Simulation summary

| Crystal | Space group | Case | Theory | Remark | Result |
|---|---|---|---|---|---|
| Ge-Sn bond oxidation in an aqueous medium with H2O2 as the oxidizing agent (GeSn represented by a GeF3-SnH3 cluster) | - | 3 further explicit waters, etchant at 1 mol/L, multistep oxidation | LC-ωPBE-D3(BJ)/SMD//B3LYP-D4 | this method missed its lab check | Gibbs energy of the fourth transition state relative to the separated reactants (Ge-O forms and O-O breaks, 25 °C) 127.1 kJ/mol |
| NH3* → NH2* + H* on the Sc/Si-terminated ScSi(010) surface (lattice constants c < a < b) | - | - | RPBE//rev-vdW-DF2 | - | ETS − EIS, with the adsorbed reactant as initial state 1.13 eV; ETS − E(gas-phase reactant) 0.49 eV |
| cubic Y2O3 | - | Cu atom occupying an Y lattice site, charge -1, spin 1/2, on the Y site with 6 O at a mean 2.28 Å, about C1 symmetry, nucleus: Y with 6 O at 2.24 to 2.37 Å, 3.33 Å from the atom with the most spin | r²SCAN on HSE06 geometries | hardly checked against measurements for such a metal; the isotropic part lacks core polarization | ⁸⁹Y Fermi contact coupling a_iso 1.50 MHz; ⁸⁹Y dipolar hyperfine coupling constant T (A∥ = A_iso + 2T) -0.25 MHz |
| polar orthorhombic HfO2 | Pca21 | Mg atom occupying a Hf lattice site, net spin 0 μB at charge 0 and 1 μB at charge -1 | HISS | one charge is never the lowest (negative U); such values missed their lab check | vertical photoionisation energy for hole release from charge state 0 6.94 eV |
| ZnO | - | Re atom occupying a Zn lattice site, charge +3, spin 1, about C3v symmetry, nucleus: O with 1 Re at 2.00 Å and 3 Zn at 2.09 Å, 2.0 Å from the atom with the most spin | PBEsol on HSE06 geometries | - | a_iso(¹⁷O) -1.71 MHz; anisotropic ¹⁷O hyperfine coupling constant b (A∥ = a + 2b) 4.91 MHz; ¹⁷O quadrupole coupling constant -2.04 MHz; N↑ − N↓ in the atom's Voronoi cell 0.133 electrons |
| MoTe2 (2H polytype, P63/mmc) containing 2.6×10²⁰ V atoms per cm³ on 2% of its Mo lattice sites | - | bulk layered crystal, periodic array of neutral dopants, at the undoped r2SCAN+rVV10 lattice, no spin-orbit coupling | LAK on r²SCAN+rVV10 geometries | not checked against measurements; the sampled k-points may miss some valleys | energy difference between the valence band edge and the Fermi level (Ev − EF) 0.050 eV; conduction band edge energy measured from the Fermi level 0.962 eV |
| monoclinic ZrO2 | P21/c | Ti on Zr's site, net spin 1 μB at charge +1 and 0 μB at charge 0 | HISS | the same atoms are lower as another defect; the host also self-traps holes; from an extrapolated curve; such barriers missed their lab check, and real ones can be far lower | classical h⁺ capture barrier (CCD curve crossing, q_initial = 0) 0.05 eV; Marcus barrier height for hole trapping at the defect with charge 0 0.05 eV |
| amorphous multicomponent oxide with In, Ga and Zn cations in a mole ratio of 2:3:1 | - | O atom (bonded to 3 In and 1 Ga; 2.53 Å from the defect) at an O vacancy with one H 5.5 Å away (charge +1; as H on metal; the missing O was bonded to 1 In and 2 Ga; the metals nearest to the vacant site are Ga at 1.8 Å, Ga at 2.1 Å, In at 2.3 Å, Ga at 2.8 Å and Ga at 3.3 Å) | r²SCAN | such values missed their lab check; a learned potential made the glass | oxygen-17 quadrupolar coupling C_Q 2.74 MHz; quadrupole asymmetry parameter η 0.41 |